DFT results

crystal	system	method	remark	average BEC of Mo along a [e]	mean Born effective charge Z*bb of Mo [e]	average c-axis Born charge of molybdenum [e]	average BEC of O along a [e]	mean Born effective charge Z*bb of O [e]	average c-axis Born charge of oxygen [e]
anatase TiO2:La,Mo (2 La and 1 Mo at Ti sites, 8-formula-unit cell)	lowest in energy of the arrangements tried, cell shape and volume relaxed, space group P1, parent anatase cell axes with a ≤ b	PBEsol on r²SCAN+rVV10 geometries	not checked against measurements; the anatase cell is probably only metastable; the anatase cell is partly reconstructed	4.45	6.99	5.32	-2.66	-2.84	-2.38